{"compound": "LaCoC(001) surface", "space_group": "P21/c", "system": "thickness t = 11.1 Å", "method": "r2SCAN", "workfunction [eV]": 2.73}
{"compound": "ScAuSi(11-20) surface", "space_group": "P-6m2", "system": "thickness t = 8.4 Å", "method": "PBEsol", "workfunction [eV]": 4.38}
{"compound": "MnCoGe(10-10) surface", "space_group": "P63/mmc", "system": "thickness t = 3.5 Å", "method": "HSE06", "remark": "doubtful", "workfunction [eV]": 4.59}
{"compound": "PtSi2", "space_group": "Pnnm", "system": "(001) surface, 12.5 Å film", "method": "PBEsol", "workfunction [eV]": 4.84}
{"compound": "SrMgAg", "system": "slab model of the (100) surface, film thickness ~8 Å, plane indexed on the ordered lattice, Cu replacing the outermost Ag atoms", "method": "LDA", "workfunction [eV]": 3.42}
{"compound": "BaPtZn(11-20) surface", "space_group": "P-6m2", "system": "thickness t = 17.5 Å", "method": "r2SCAN+SOC", "workfunction [eV]": 2.77}
{"compound": "MgRuNiAl", "space_group": "F-43m", "system": "(110) surface, 4.2 Å film", "method": "HSE12", "remark": "doubtful", "workfunction [eV]": 3.90}
{"compound": "Nb3Ru", "system": "slab model of the (010) surface, film thickness ~9 Å, {110}-oriented with respect to the parent cubic axes, Ta in place of the outermost Nb", "method": "LDA", "workfunction [eV]": 4.84}